First-principles data

Crystal; Symmetry; Case; Theory; Remark; Result
Sn2NBr; -; 2D sheet; HSE06; -; EA 4.63 eV
KAgBr2; P-3m1; at the lattice parameters of KAgCl2; LDA; -; electron band mass 0.25 m_0
ZrSi5C6; P3m1; on the lattice of TiSi5C6; PBEsol; doubtful; "mean clamped-ion dielectric constant 11.27; directionally averaged long-wavelength refractive index 3.357"
Mg2TiMnO6; P4/mmm; -; WC; not the ground state; largest on-site spin moment 2.574 μB
Rb2MgC2O6; R-3m; -; HSE06; -; computed bandgap 6.23 eV
PbZn5S3Se3; P3m1; at the lattice parameters of CdZn5S3Se3; PBE; -; "⟨d_NN⟩ 2.404 angstrom; mean Pb-site bond distance (CN = 4) 2.773 angstrom"
Y3Sc3InN7; R3m; -; LDA; -; ΔH_f -2.09 eV atom⁻¹
CuTlO2; R-3m; under 6 GPa pressure; PBE; doubtful; net magnetic moment μ 0.20 μB per atom
CuHFCl; R3m; +2% (0001) biaxial strain; B3LYP; -; computed bandgap 3.12 eV
BaGd; Pm-3m; -2% (001) biaxial strain; SevenNet-0 (machine-learned potential); -; "E_strained − E_unstrained -4.598 meV per atom; direction-averaged in-plane stress σ_ip (positive for tension) 0.606 GPa"
LiTl2VF6; C2/c; -; PBE+U; -; mean atomic volume 15.5 Å³ per atom
Na5Pb2O6; P-31m; -; PBE; -; N(E) within ~0.4 eV of E_F 0.124 states/eV per atom
PdNi7Ge4Si4; Pm; uniaxial strain ∥ [001]: +1.6%; PET-MAD-S 1.6 (machine-learned potential); -; mean atomic volume 13.1 Å³ per atom
GaAlNSb; Pmm2; -; SCAN; -; "N(E) within ~0.2 eV of E_F 0.285 states/eV per atom; ⟨v_F⟩ 7.954 10⁵ m/s"
CsCuI3; C2221; -; MACE-MPA-0 (machine-learned potential); -; ΔH_f -0.83 eV atom⁻¹
Mo2WS9; P-3m1; -; r2SCAN; -; N(E) within ~0.4 eV of E_F 0.645 states/eV per atom